## monoclinic Pb3CdS4 in C2/m
r²SCAN+rVV10 results
shear modulus: 27 GPa
Young's modulus: 71 GPa

## orthorhombic Zr2Ge3 in Pmmn, (001) face, slab: large
RPBE results
adsorption energy of H by RPBE: 0.08 eV
adsorption energy of OH by RPBE: 0.34 eV
adsorption energy of H less that of OH by RPBE: -0.27 eV

## Ca2Cu2Si in I4/mmm, (101) surface
r²SCAN results
work function: 2.9 eV

## orthorhombic SrGdO2F in Pnma, (120) face
r²SCAN results
surface energy: 1.0 J/m2